r2SCAN predicts that BaGa₃LaO₇ (Cmm2) has a C11 of 202 GPa, a C12 of 73.4 GPa, a C13 of 75.9 GPa, a C22 of 169 GPa, a C23 of 61.3 GPa and a C33 of 163 GPa.
r2SCAN gives AgPd₄W (Pmmm) a C44 of 96.6 GPa, a C55 of 39.4 GPa and a C66 of 103 GPa.
r2SCAN predicts that MgZr4Co2In4 (P2/m) has a C44 of 56.2 GPa, a C55 of 43.3 GPa, a C66 of 56.3 GPa, a C15 of -15.5 GPa, a C25 of -3.2 GPa and a C35 of 9.5 GPa.
r2SCAN predicts that AlInO₆Te (P3̄1c) has a C11 of 351 GPa, a C12 of 140 GPa, a C13 of 109 GPa, a C33 of 239 GPa, a C44 of 87.2 GPa and a C15 of 9.4 GPa.
r²SCAN+rVV10 gives Ba3(BO3)Br3 (P-1) a C24 of 2.5 GPa, a C25 of -1.4 GPa, a C26 of 2.1 GPa, a C34 of -1.3 GPa, a C35 of -3.9 GPa and a C36 of 3.1 GPa.
r2SCAN gives NdNi₉Si₂ (I4₁/amd) a C11 of 302 GPa, a C12 of 134 GPa, a C13 of 125 GPa, a C33 of 304 GPa, a C44 of 82.7 GPa and a C66 of 86.1 GPa.
r2SCAN predicts that Hf₂SnZn₂ (Cmmm) has a C11 of 207 GPa, a C12 of 66.3 GPa, a C13 of 90.5 GPa, a C22 of 221 GPa, a C23 of 78.8 GPa and a C33 of 178 GPa.
r2SCAN predicts that NiRhSn2 (P-3m1) has a C11 of 172 GPa, a C12 of 121 GPa, a C13 of 97.7 GPa, a C33 of 231 GPa, a C44 of 86.9 GPa and a C14 of 2.0 GPa.